Crystal  Space group  Case  experimental value  Theory  Remark  Result
NiSi2 (nickel disilicide)  Fm-3m, #225  5 GPa  -  PBE  -  DOS near E_F (about ±0.2 eV) 0.295 states/eV per atom; average Fermi velocity 6.623 10⁵ m/s
tetragonal hafnium(II) hydride  -  -  -  PBE  without LO-TO splitting  highest phonon wavenumber at q = 0 (without LO–TO splitting) 1372 1/cm
TaMo  Pm-3m  -  -  PBE  -  bulk modulus B_0 230 GPa
CdZnS2  P63mc  -  -  PET-OMat-S (machine-learned potential)  -  mean atomic volume 23.1 Å^3/atom
wurtzite aluminium nitride  P63mc, #186  -  thermal conductivity 260 W/(m K) (ceramic, >99.8% purity), thermal conductivity 180 W/(m K) (ceramic, sintered), thermal conductivity 2.5 W/(cm K) (wurtzite, single crystal, 300 K)  PBEsol  -  lowest zone-center optical phonon frequency (negative if imaginary) 235.5 1/cm; Tr(κ_L)/3 at 300 K 313.3 W/m·K; lattice thermal conductivity perpendicular to the c axis at 300 K 325.8 W/m·K; lattice thermal conductivity in the c direction at 300 K 288.3 W/m·K; direction-averaged lattice contribution to the thermal conductivity at 300 K with every element isotopically pure 313.7 W/m·K
HfO4Sn  Cmmm, #65  -  -  r2SCAN  -  E_f -2.92 eV/atom
NaTl-type InNa  -  biaxial ε_∥ = +2.4%, (001) plane  -  PBEsol  -  lowest zone-center optical phonon frequency (negative if imaginary) 93.46 1/cm
hcp Zn  P63/mmc  +1.2% biaxial strain in the (0001) plane  -  r2SCAN  -  bulk resistivity × MFP, c direction 6.816 10⁻¹⁶ Ω m²; strain energy 2.624 meV/atom; average in-plane normal stress (+ tensile, − compressive) 1.774 GPa
AlCTa3  Pm-3m, #221  -  -  PET-OMAD-S (machine-learned potential)  -  bulk modulus B_0 211 GPa
rock-salt SrSe  Fm-3m  +0.75% uniaxial strain along [001]  -  MS2  doubtful  effective mass of electrons 0.40 m_e
Pt3Cu  P-6m2  -  -  PET-OMAD-S (machine-learned potential)  -  E_f -0.05 eV/atom
Pb3Se2Te  P-3m1, #164  -  -  PBEsol  -  a-axis length 4.396 Å; cell length c 10.76 Å; ρ 8.368 g/cm³; mean nearest-neighbour (NN) spacing 3.084 Å